[RPBE//rev-vdW-DF2] reaction 3 Rh(C2H4)2Cp(g) + 2 Si2H6(g) → Rh3Si4(s) + 3 CpH(g) + 6 C2H4(g) + 9/2 H2(g) (remark: this method missed its lab check, putting depositions too far uphill): electronic reaction energy = -5.08 eV, reaction free energy with each gas at 1 bar (200 °C) = -10.72 eV, reaction free energy with each gas at 1 bar (300 °C) = -11.82 eV, reaction free energy with each gas at 1 bar (400 °C) = -12.91 eV
[r2SCAN meta-GGA] amorphous In-Ga-Zn oxide (In:Ga:Zn = 1:3:2), Zn atom (bonded to 4 O; 2.45 Å from the defect) at interstitial H (charge +1; as a hydroxyl; nearest metals Zn at 2.4 Å, Zn at 2.5 Å, In at 2.6 Å, Ga at 2.6 Å and In at 2.7 Å) (remark: such values missed their lab check; a learned potential made the glass): quadrupole coupling C_Q of ⁶⁷Zn = 27.9 MHz, field-gradient asymmetry η = 0.19
[HSE06-D3(BJ)//r2SCAN+rVV10] a-Ta2O5 (4.7 OH/nm²), reaction O-[C4H12NSi]* + MoCl5 → O-MoCl4* + [C4H12NSi]Cl at a full inhibitor layer of bis(dimethylamino)dimethylsilane (bound by SiMe2(NMe2)2 + H* → SiC4H12N* + C2H7N; 3.1 per nm²), less one molecule per cell,, 1.27 nm² cell (remark: not checked against measurements; an unconfirmed saddle; one patch of a glass that a learned potential made; other bonds change too; the slab has a lower form): transition-state energy (relative to the separated reactants) = 0.50 eV
[RPBE on r2SCAN+rVV10 geometries] one Ti atom on a freestanding ML h-BN membrane with a single N-site vacancy (V_N) (remark: not checked against measurements; a trap on the path costs more to leave): barrier to pass through the sheet from where it lands (from above) = 1.88 eV, barrier to pass through the sheet from where it lands (from below) = 1.88 eV
[PBE0-D3(BJ)/SMD//B3LYP-D4 with no outer waters] aqueous conversion of [MoCl(OH)3(H2O)2] (distorted octahedral, triplet) to [MoCl(OH)3(H2O)] (trigonal bipyramidal, triplet), balanced by liquid water (remark: not checked against measurements): standard Gibbs energy change at 25 °C = -6.1 kJ/mol
[transition-state theory on r2SCAN+rVV10] bare Ru(0001), reaction [CHO2]* + HfCp(NMe2)3 → NMe2* + [CHO2]Hf(C5H5)(NMe2)2* (HfCp(NMe2)3 = (cyclopentadienyl)tris(dimethylamido)hafnium) at a full inhibitor layer of HCOOH (bound by HCOOH → CHO2* + ½ H2; 7.6 per nm²), 1.57 nm² cell, gas at 10 Pa (remark: not checked against measurements; a surface atom is drawn up, over an unknown barrier; from a constrained structure, not a true saddle; the final products' energy is unknown; with estimated vibrations): log10 of the net rate per site in s⁻¹, ignoring competing reactions (150 °C) = -45.4, log10 of the net rate per site in s⁻¹, ignoring competing reactions (250 °C) = -38.1, log10 of the net rate per site in s⁻¹, ignoring competing reactions (350 °C) = -33.1
[r2SCAN meta-GGA] reduced-density amorphous InGaZnO4 (ρ = 5.53 g cm⁻³), O atom (bonded to 2 In, 1 Ga and 1 Zn; to 1 In, 1 Ga and 1 Zn without the defect; 2.62 Å from the defect) at interstitial H (charge -1; as a hydroxyl; nearest metals In at 2.5 Å, Ga at 2.5 Å, Ga at 2.6 Å, Zn at 2.6 Å and In at 3.1 Å) (remark: not checked against measurements; a learned potential made the glass; metals trap two of the electrons, and in HSE06 such forms are almost never as stable as charge +1; includes a lasting rearrangement of the glass; without the cell's charged background, about 0.2 eV higher per unit of positive charge; with the core hole its sign may differ): initial-state O 1s binding-energy shift (relative to its element's mean in the defect-free film) = -0.20 eV, initial-state O 1s binding-energy shift (relative to the same atom without the defect) = -0.07 eV
[RPBE] ZnO [P6_3mc], wurtzite structure, in shear on (11-22) along [-1-123], other stresses relaxed (remark: the same calculation in r2SCAN missed its lab check): ideal shear strength (first peak of the true stress) = 7.84 GPa
[r2SCAN meta-GGA] interstitial O at the Σ9 (114)[1-10] symmetric tilt grain boundary in bcc Mo, one O atom per 0.21 nm² of boundary, pulled along its normal at 0 K with the lateral lattice held, 36-site bicrystal 4.5 Å across at its narrowest with boundaries 14 Å apart, strain counted from the clean bicrystal's length: distance between the Mo-Mo neighbours that the load stretches most (at 0% strain) = 2.87 Å, radius of the largest void, to the nearest nucleus (at 0% strain) = 2.1 Å
[transition-state theory on HSE06-D3(BJ)//r2SCAN+rVV10] otherwise hydrogen-terminated Ge(110) surface, reaction Br* + H* → HBr(g) (recombinative desorption) at two bonded surface atoms (Ge-Br and Ge-H), 1.36 nm² cell (remark: r2SCAN+rVV10 missed its lab check on barriers; the products lie above the transition state): log10 of the rate constant of crossing the barrier in s⁻¹ (300 °C) = -4.2, log10 of the rate constant of crossing the barrier in s⁻¹ (400 °C) = -1.6, log10 of the rate constant of crossing the barrier in s⁻¹ (500 °C) = 0.3
[r2SCAN meta-GGA] monoclinic Ga2O3, S_O–V_O, charge +2, on the O site with 4 Ga at 1.87 to 2.07 Å and the O site with 3 Ga at 1.84 to 1.94 Å, atom: S with 4 Ga at 2.23 to 2.85 Å and 4 O at 2.81 to 2.85 Å, part of the defect: Bader charge of S (ground state) = -0.91 e
[r2SCAN + T-matrix and Boltzmann transport] 4H-SiC [P6_3mc], H_i, 4H polytype, charge -1, no free-carrier scattering, 1e20 defects/cm³, averaged over directions (remark: this method missed its lab check on dopants that give free carriers; the defect's scattering is probably a little low): lattice thermal conductivity at 200 K = 505 W/(m K), lattice thermal conductivity at 400 K = 187 W/(m K), lattice thermal conductivity at 600 K = 119 W/(m K)
[RPBE + dilute-defect thermodynamics] Al5W [P6322], Al vacancy, the 2d Al site (remark: not checked against measurements): effective formation energy at low temperature (stoichiometric crystal) = 1.73 eV
[r2SCAN+rVV10] monoclinic (P21/c) HfO2 with Y on 12.5% and Si on 6.25% of cation sites and compensating vacancies on 3.12% of O sites, stress-free, one quasi-random Hf26Y4Si2O62 cell (remark: not checked against measurements; the polar phase is strongly distorted): energy relative to the polar Pca21 phase = -7.1 meV per formula unit
[HSE06 hybrid DFT] HfZrO4 [Pc], La_Hf, polar orthorhombic phase, Hf and Zr in alternate (001) planes, charge 0, spin 1/2, about C1 symmetry, nucleus: Hf with 7 O at 2.02 to 2.23 Å, 2.2 Å from the atom with the most spin (remark: a lower, rearranged state exists; the defect's images may have set the spin's place): net spin on the atom (in its Voronoi cell) = -0.018 electrons, net s spin on the atom (in its PAW sphere) = -0.001 electrons, net p spin on the atom (in its PAW sphere) = -0.001 electrons, net d spin on the atom (in its PAW sphere) = -0.018 electrons
[r2SCAN meta-GGA] TiSi [Pnma], diffusion of interstitial C, at the highest saddle for diffusion along [010], C next to 2 Ti and 2 Si: shortest C-Ti distance = 1.92 Å, shortest C-Si distance = 1.95 Å, distance of C from the nearest ideal Ti site = 1.59 Å, length of C's hop = 2.73 Å
[LC-ωPBE-D3(BJ)/SMD//B3LYP-D4] aqueous reaction Si(NH2)3-NHSiF3 + HF2⁻ (Si–N scission, SiN_x cluster model), 3 further explicit waters, etchant at 1 mol/L, associative path (remark: this method missed its lab check; in ωB97M-V/SMD it lies below a neighboring minimum, so is no barrier from that side): Gibbs energy of the third transition state relative to the separated reactants (Si-N breaks and H transfer, 25 °C) = 41.8 kJ/mol
[B3LYP-D4/C-PCM] second transition state in the aqueous cleavage of the Ga-O bond of Ga(OH)2(H2O)-OIn(OH)2(H2O) (a cluster model of an oxide of In, Ga, Zn or Sn, such as IGZO or ITO) by oxalic acid, 3 further explicit waters, etchant at 1 mol/L, a path on which the metal first binds the new group; at this point: 2 H transfers: Ga-O distance (bond to the leaving group) = 2.072 Å, magnitude of the imaginary frequency = 735 cm-1
[DFT (PBEsol)] antipolar orthorhombic Pbca Hf0.5Zr0.5O2 with a scandium cation fraction of 6.25% and a compensating oxygen-vacancy concentration of 1.56% of O sites, clamped to the polar phase's (001) plane at +1% biaxial strain, in its own lowest orientation, one quasi-random Hf15Zr15Sc2O63 cell (remark: not checked against measurements): calculated band gap (counting any defect levels) = 3.6 eV
[r2SCAN+rVV10//rev-vdW-DF2] surface dissociation step N2(ad) → 2 N(ad) on rhodium(111) with a pre-existing oxygen coverage of 9.9 atoms per nm², 1.01 nm² cell (remark: the same calculation in rev-vdW-DF2 missed its lab check on clean surfaces' barriers; the barrier may be too high, as the path starts above the reactants' lowest state; the layer rearranges into a higher form than its reference, and a lower one may exist; the search may have missed a lower arrangement of the layer; the slab's lower magnetic state isn't used; it binds differently on the clean surface): energy of the transition state less that on the clean surface, both relative to the gas = 2.08 eV
[r2SCAN + dilute-defect thermodynamics with r2SCAN vibrations] OsSi [Pm-3m], V_Si (remark: this method missed its lab check on diffusion in compounds; uses lower magnetic states in which it wasn't relaxed): log10 of the equilibrium concentration per lattice site at 400 °C (stoichiometric crystal) = -6.5, log10 of the equilibrium concentration per lattice site at 400 °C (0.2 at.% excess Os) = -2.4, log10 of the equilibrium concentration per lattice site at 400 °C (0.2 at.% excess Si) = -10.6
[r2SCAN on r2SCAN+rVV10 geometries] gaseous isobutene, C atom (bonded to 2 H and C), isolated molecule: Bader charge of C (ground state) = 0.12 e, Bader charge of C (with the core hole, counting its charge) = -1.22 e
[r2SCAN+rVV10//rev-vdW-DF2] conversion of Al(CH3CH(CH2)CH3)Cl(ad) to AlCl(ad) + CH3CH(CH2)CH3(ad) on the mixed Al/Co termination of CoAl(110) (remark: the same calculation in rev-vdW-DF2 missed its lab check; the slab's lower magnetic state isn't used): activation barrier from the adsorbed reactant = 0.42 eV
[r2SCAN+rVV10] clean Cu(111), reaction Hf(NEtMe)4 → Hf(NEtMe)3* + NEtMe* (Hf(NEtMe)4 = tetrakis(ethylmethylamido)hafnium) at a full inhibitor layer of acetylacetone (enol) (bound by Hacac → C5H7O2* + ½ H2; 2.7 per nm²), less one molecule per cell,, 1.48 nm² cell (remark: not checked against measurements; the inhibitors move aside, over an unknown barrier): reaction energy (from the separated reactants to the adsorbed products) = 0.01 eV
[HSE06 hybrid DFT] S_Sn point defect in unsupported puckered 2D SnS (remark: the same atoms are lower as another defect; one charge is never the lowest in HSE06 (negative U); such values missed their lab check): transition level above valence band (+1/0) = 0.15 eV, transition level below conduction band (+1/0) = 2.08 eV, transition level relative to the vacuum level (+1/0) = -5.06 eV, transition level above valence band (0/-1) = 1.16 eV, transition level below conduction band (0/-1) = 1.07 eV, transition level relative to the vacuum level (0/-1) = -4.05 eV
[RPBE at r2SCAN's lattice] low quartz (SiO2), C_Si–Ge_Si, charge 0, C1 symmetry, local vibrational mode: the 3rd highest of 5, in a phonon gap (remark: its lab check passed, but had no case like this): harmonic wavenumber = 918 cm-1
[r2SCAN+rVV10//rev-vdW-DF2] an adlayer of atomic N on Co/Si-terminated CoSi2(110), 1.21 nm² cell (remark: not checked against measurements; the surface itself rearranges; lies above a mixture of thinner and denser layers in rev-vdW-DF2; may be too high, as it was run without spin): mean formation energy per adsorbate (7.4 per nm², against N2(g)) = -0.50 eV
[transition-state theory on r2SCAN-D4//PBE0-D3(BJ)] gas-phase reaction In(NEtMe)3 → In(NHMe)(NEtMe)2 + C2H4 (remark: not checked against measurements): log10 of the high-pressure rate constant in s⁻¹ (200 °C) = -13.1, log10 of the high-pressure rate constant in s⁻¹ (300 °C) = -8.5, log10 of the high-pressure rate constant in s⁻¹ (400 °C) = -5.3
[PBE0-D3(BJ)] gaseous SiMe2(OMe)2: dipole moment = 0.25 D, HOMO energy = -7.86 eV, calculated HOMO-LUMO gap = 7.67 eV, zero-point energy = 418.0 kJ/mol, standard entropy at 298 K = 431 J/(mol K), harmonic wavenumber of the strongest infrared band = 1143 cm-1
[rev-vdW-DF2] C2H4 adsorbed on Ir(111) (remark: this method missed its lab check): adsorption energy (negative if bound) = -1.39 eV, formation energy (against CH4(g) and H2(g)) = 0.97 eV
[harmonic transition-state theory on RPBE//rev-vdW-DF2] elementary step SiF2N(CH3)2* → N(CH3)2* + SiF2* over the Si termination of C49-TiSi2(021) indexed with a < c < b: log10 of the forward rate constant in s⁻¹ (200 °C) = 9.8, log10 of the forward rate constant in s⁻¹ (300 °C) = 10.5, log10 of the forward rate constant in s⁻¹ (400 °C) = 11.1, log10 of the backward rate constant in s⁻¹ (300 °C, per site at unit coverages) = 7.5
[optB88-vdW//r2SCAN+rVV10] clean W(110), reaction Hf(NMe2)4 → C8H23HfN4* + H* (by C-H scission; Hf(NMe2)4 = tetrakis(dimethylamido)hafnium) at a full inhibitor layer of p-toluidine (bound by toluidine → C7H8N* + ½ H2; 2.0 per nm²), less one molecule per cell,, 1.48 nm² cell (remark: not checked against measurements): transition-state energy (relative to the separated reactants) = -0.44 eV, activation barrier (from the adsorbed state) = 0.42 eV, shift of the transition-state energy by the inhibitor (inhibited less uninhibited surface, each at its best site) = 2.48 eV, reaction energy (from the separated reactants to the adsorbed products) = -1.79 eV